Calculations on a neutral Zr monovacancy (VZr) in B2Mn2Zr (I4/mmm, no. 139) (25-atom simulation cell, with respect to the elemental phases) with hybrid DFT (HSE06) (remark: doubtful: it includes the strain energy of another functional's geometry) yield an E_f of 5.56 eV.

Calculations on a neutral Ga monovacancy (v_Ga) (7-fold site) in Ga6HfV6 (Immm, no. 71) (26-atom simulation cell, with respect to the elemental phases) with DFT (r2SCAN) yield an E_f of 2.58 eV.

With DFT-PBEsol, we obtain for a neutral Ru monovacancy (VRu) (next to 1 Co, 5 Ru, 4 Ta and 4 Ti) in CoRu3TaTi3 (P4mm, no. 99) (32-atom simulation cell, with respect to the elemental phases) (remark: doubtful) an E_f of 2.35 eV.

Calculations on a neutral Pt antisite on the Ir site (PtIr) in BaGa2IrPt (P4/nmm, no. 129) (30-atom simulation cell, with respect to the elemental phases) with DFT (LDA) (remark: doubtful: it includes the strain energy of another functional's geometry) yield an E_f of -0.90 eV.

With hybrid DFT (HSE06), we obtain for a neutral Sc monovacancy (VSc) (next to 2 C, 2 N and 2 O) in CNO2Sc4 (I4/mmm, no. 139) (40-atom simulation cell, with respect to the elemental phases) (remark: doubtful: it includes the strain energy of another functional's geometry) an E_f of 5.04 eV.

Calculations on neutral interstitial Te (Te_i) in Se2Te (C2, no. 5) (in the tellurium-rich limit, using a cell of 24 atoms) with r2SCAN+D3(BJ)-ATM yield an E_f of 1.75 eV.

With r2SCAN+rVV10, we obtain for neutral O at an interstitial site (O_i) in F6InMnV (P312, no. 149) (27-atom simulation cell, with respect to the elemental phases) (remark: doubtful: the reference from which the result counts may be unsound) an E_f of -2.22 eV.

With hybrid DFT (HSE06), we obtain for a neutral Mg antisite on the Zn site (MgZn) (next to 1 Se and 3 Te) in MgSeTe3Zn3 (Cm, no. 8) (32-atom simulation cell, with respect to the elemental phases) (remark: doubtful: it includes the strain energy of another functional's geometry) an E_f of -0.84 eV.

Calculations on a neutral Zn vacancy (14-fold site) in MgCu3Zn9 (P-1) (26-atom cell, from the pure elements) with N12 (remark: doubtful: it includes the strain energy of another functional's geometry) yield an E_f of 0.80 eV.

With PET-MAD-S 1.6 (machine-learned potential), we obtain for a neutral In antisite on the Sb site (InSb) (next to 1 Al and 3 In) in AlAs5In6Sb2 (P1, no. 1) (28-atom simulation cell, with respect to the elemental phases) an E_f of 1.78 eV.

With r2SCAN+SOC, we obtain for a neutral Zn antisite on the Pd site (ZnPd) (13-fold site) in AgPd5Zn4 (P4/mmm, no. 123) (40-atom simulation cell, with respect to the elemental phases) (remark: doubtful: it includes the strain energy of another functional's geometry) an E_f of 0.55 eV.

Calculations on a neutral Al monovacancy (VAl) in AlAuS2 (P4_2/m, no. 84) (32-atom simulation cell, with respect to the elemental phases) with PET-OMat-S+D3(BJ) (machine-learned potential) yield an E_f of 5.47 eV.

Calculations on a neutral Pt antisite on the Ti site (PtTi) in Ni3Pt3Ti2 (Pmmm, no. 47) (32-atom simulation cell, with respect to the elemental phases) with DFT-PBEsol yield an E_f of 2.76 eV.

With SevenNet-0 (machine-learned potential), we obtain for a neutral C vacancy in Fe3ZnC (Pm-3m) (35-atom cell, from the pure elements) an E_f of -0.35 eV.

With optPBE-vdW, we obtain for a neutral Ir-on-La antisite in LaIr2Ga2 (P4/nmm) (30-atom cell, from the pure elements) (remark: doubtful: it includes the strain energy of another functional's geometry) an E_f of 4.90 eV.

Calculations on a neutral Ag vacancy (site 1 of 3) in CoAg3Al3 (R3m) (28-atom cell, from the pure elements) with PET-OMat-S (machine-learned potential) yield an E_f of 0.75 eV.

Calculations on a neutral Mn antisite on the Ge site (MnGe) in Hg2CuTi-type CoGeMn2 (32-atom simulation cell, with respect to the elemental phases) with AM05 (remark: doubtful: it includes the strain energy of another functional's geometry) yield an E_f of 0.95 eV.

With r2SCAN+D3(BJ), we obtain for a neutral Y antisite on the Sc site (YSc) in O6ScY3 (Cmc2_1, no. 36) (40-atom simulation cell, with respect to the elemental phases) (remark: doubtful: it includes the strain energy of another functional's geometry) an E_f of 0.38 eV.

Calculations on a neutral S vacancy (site 2 of 2) in Zn7S3Te4 (Imm2) (28-atom cell, from the pure elements) with hybrid DFT (HSE06) yield an E_f of 3.49 eV.

Calculations on a neutral Zr antisite on the Ge site (ZrGe) (site 1 of 3) in Ge6Ni6Zr (P-31m, no. 162) (39-atom simulation cell, with respect to the elemental phases) with DFT-PBEsol yield an E_f of 1.05 eV.

Calculations on a neutral N vacancy (site 6 of 7) in InGa7N7As (Pm) (32-atom cell, from the pure elements) with r2SCAN+SOC (remark: doubtful: it includes the strain energy of another functional's geometry) yield an E_f of 0.08 eV.

With DFT (r2SCAN), we obtain for a neutral Ta vacancy (site 2 of 5) in Ta14WMo (P4/mmm) (32-atom cell, from the pure elements) an E_f of 3.16 eV.

With PET-OMat-S (machine-learned potential), we obtain for a neutral Zn monovacancy (VZn) (next to 1 Au, 1 Sr and 12 Zn) in AuSrZn11 (P-1, no. 2) (26-atom simulation cell, with respect to the elemental phases) an E_f of 0.57 eV.

With DFT (r2SCAN), we obtain for a neutral Sr vacancy in SrHfIr2Al (I-4m2) (25-atom cell, from the pure elements) an E_f of 3.35 eV.